First-principles data

* hexagonal VNbRb2S4 (P-6m2): TM formation energy -1.2 eV atom⁻¹
* Hf3Co2Ag3 (P-62m): r²SCAN formation energy -0.2 eV atom⁻¹
* orthorhombic CoRuMo (Amm2): DFT-LDA (remark: doubtful: it includes the strain energy of another functional's geometry) formation energy 0.0 eV atom⁻¹
* Zr4NbN4 (I4/m): r2SCAN+SOC formation energy -1.7 eV atom⁻¹
* In4AlN5 (Cm): PET-OMat-S (machine-learned potential) formation energy -0.2 eV atom⁻¹
* MgSn3S4 (R-3m): LAK (remark: doubtful: it includes the strain energy of another functional's geometry) formation energy -0.6 eV atom⁻¹
* rhombohedral ZnRh4Zr2Y (R-3m): DFT-LDA (remark: doubtful: it includes the strain energy of another functional's geometry) formation energy -0.7 eV atom⁻¹
* orthorhombic Al2InB2Sb4As (Imm2): r²SCAN formation energy 0.0 eV atom⁻¹
* CaLaMg (I4mm): GGA-PBEsol formation energy 0.0 eV atom⁻¹
* orthorhombic NiCaOS (Cmc21): r²SCAN formation energy -1.7 eV atom⁻¹
* rhombohedral RuLiS3 (R-3): HSE (remark: doubtful: it includes the strain energy of another functional's geometry) formation energy -0.4 eV atom⁻¹
* TaTi2Se6 (C2/m): rVV10 formation energy -1.0 eV atom⁻¹
* monoclinic PtIr3Ba2 (C2/m): GGA-PBEsol formation energy -0.2 eV atom⁻¹
* rhombohedral Co2PdSi4 (R-3m): r²SCAN formation energy -0.4 eV atom⁻¹
* orthorhombic Cu3NiO6 (Cmmm): MS0 (remark: doubtful: it includes the strain energy of another functional's geometry) formation energy -0.7 eV atom⁻¹
* tetragonal Ni9Co2As (P4/mmm): GGA-PBEsol formation energy 0.0 eV atom⁻¹
* orthorhombic SnAg2Pd3 (Cmmm): PET-OMat-S (machine-learned potential) formation energy -0.3 eV atom⁻¹
* rhombohedral MnB2GeO6 (R-3), spin-polarized, FM: HSE formation energy -2.2 eV atom⁻¹
* monoclinic Pt2SnSe6 (C2/m): r2SCAN+rVV10 (remark: doubtful: it includes the strain energy of another functional's geometry) formation energy -0.5 eV atom⁻¹
* Mg3N2 (P-3m1): r²SCAN formation energy -0.8 eV atom⁻¹; vs expt.: Mg3N2 (Ia-3): formation enthalpy -110.7 kcal/mol (from heat of explosion of lead azide-metal powder mixtures, explosion calorimetry)
* Ag5Al7 (Amm2): HSE formation energy 0.0 eV atom⁻¹
* tetragonal Zn2LaGeSb (P4/nmm): PET-OMat-S (machine-learned potential) formation energy -0.4 eV atom⁻¹
* trigonal Cu3Ti2Ta2 (P3m1): PET-MAD-S 1.6 (machine-learned potential) formation energy 0.0 eV atom⁻¹
* GeTeS4 (P2/m): rev-vdW-DF2 formation energy -0.2 eV atom⁻¹
* monoclinic SnCdAs2 (Cm): HSE (remark: doubtful: it includes the strain energy of another functional's geometry) formation energy -0.1 eV atom⁻¹; vs expt.: SnCdAs2 (I-42d): formation enthalpy -60.7 kJ/mol
* V2MoGe2 (P4/mbm): GGA-PBEsol formation energy -0.2 eV atom⁻¹
* B19 PtNb: RPA@r2SCAN formation energy -0.7 eV atom⁻¹
* C6H18Si2Te (C2/c): r2SCAN+rVV10 formation energy -0.2 eV atom⁻¹
* trigonal ordered PtSe1.2Te0.8 (P-3m1): SOGGA (remark: doubtful: it includes the strain energy of another functional's geometry) formation energy -0.4 eV atom⁻¹
* MnTiF6 (Fm-3m): DFT-LDA formation energy -3.2 eV atom⁻¹
* NaLiRu2O6 (C2): vdW-DF2 (remark: doubtful: it includes the strain energy of another functional's geometry) formation energy -1.5 eV atom⁻¹
* cubic NaSbF6 (Fm-3m): DFT-LDA formation energy -2.5 eV atom⁻¹; vs expt.: formation enthalpy -2060 kJ/mol, or -2.669 eV/atom (298 K)